DFT results

With r2SCAN + harmonic transition-state theory, we obtain for Si dangling bond with two Si and one O back bonds near the interface of Si(001) with a HfO₂/SiO₂ stack (0.5 Å into the Si from interface 4, the lower (001) face of Si against SiO2, total charge 0, reaction: Si-H + H2O → Si-OH + H2) (remark: one path at one site in one model; more than one step, with one saddle converged; the products have a lower arrangement; only H's modes are counted; no tunnelling; not checked against measurements) a reverse-rate isotope ratio, H over D, at T = 125 °C of 2.2 and a reverse-rate isotope ratio, H over D, at T = 400 °C of 2.0.
Calculations on an isolated system of one neutral argon atom and one neutral cadmium atom (most stable electronic state found within the spin-unrestricted approach) with scalar-relativistic MP2 (remark: unlike r2SCAN's) yield a net unpaired electron count at an internuclear distance of 0.4 Å of 2 and a net unpaired electron count at an internuclear distance of 0.6 Å of 0.00.
Calculations on an O atom (bonded to 3 Ga; 1.96 Å from the defect) at an O vacancy (charge +2; the missing O was bonded to 3 Ga; nearest metals Ga at 1.8 Å, Ga at 2.1 Å, Ga at 2.3 Å, In at 2.8 Å and Ga at 3.3 Å) in amorphous In-Ga-Zn-O (In:Ga:Zn = 1:4:1) with LAK on r2SCAN geometries (remark: such values missed their lab check; a learned potential made the glass; includes a lasting rearrangement of the glass) yield a ¹⁷O quadrupole coupling constant (C_Q) of 5.16 MHz.
Calculations on the reaction Si-O + H2 → Si-H + H-O of one molecule with one Si-O bond in organosilicate glass (SiCOH) with 25% of its bridges as Si-CH₂-Si (Si₃₂C₁₆O₄₈H₃₂ model) (one 1.63 Å bond in a 138° Si–O–Si bridge, selected for low TS energy, attack at the Si center bearing 3 O and 1 C, leaving O shared by 2 Si, evaluated with the still intact molecule next to the bond) with r2SCAN+rVV10 (remark: the glass is a bond-switching model) yield an interatomic distance from the attacked Si center to the leaving-group O of 1.63 Å, a Si(attacked)–H(attacking, from the molecule) distance of 4.33 Å, a distance d(H–H) between the molecule's attacking atom and the atom being transferred of 0.75 Å and a distance between the leaving-group oxygen and the transferring hydrogen of 3.21 Å.
With LDA on r2SCAN+rVV10 geometries, we obtain for a zero-bias MIM junction of FE Hf₀.₅Zr₀.₅O₂(001) (Pca2_1) with W(110) on both sides (8 cation planes thick, ordered alloy, bcc W strained to fit the film, single domain, polarization counted from cubic fluorite, with Si in place of all the outermost cations at its top interface, polarized away from the top interface) (remark: not checked against measurements; an interface reacted) an n-type Schottky barrier shift at the top interface with respect to the stoichiometric case of 0.10 eV.
Calculations on GaN in the zinc blende structure with zinc occupying 6.25% of the cation sites and compensating vacancies at 2.08% of the nitrogen sites (fully relaxed, single Ga₄₅Zn₃N₄₇ SQS) with r2SCAN+rVV10 yield a volume per cation site of 22.84 Å^3.
With rev-vdW-DF2, we obtain for the reaction AlH2(acac)* → AlH(acac)* + H* on Ru(0001) (acac: acetylacetonate) a stretched Al-H bond length in the TS geometry (bond breaking) of 2.29 Å, a ν_imag of the transition state (magnitude, slab frozen) of 383 cm⁻¹, a net Bader charge of the adsorbate at the transition state of 0.57 e and a ZPE correction to E_a,fwd of -0.06 eV.
With harmonic transition-state theory on optB88-vdW//rev-vdW-DF2, we obtain for the reaction Al(acac)(CH3)* → Al(acac)* + CH3* on Al/Ir-terminated IrAl(110) (acac: acetylacetonate) (remark: the same calculation in rev-vdW-DF2 missed its lab check on barriers) a log10 k_f(200 °C) in s⁻¹ of 5.0, a log10 k_f(300 °C) in s⁻¹ of 6.8, a log10 k_f(400 °C) in s⁻¹ of 8.0 and a log10(k_rev/s⁻¹) at 300 °C, per site at unit coverages of 6.1.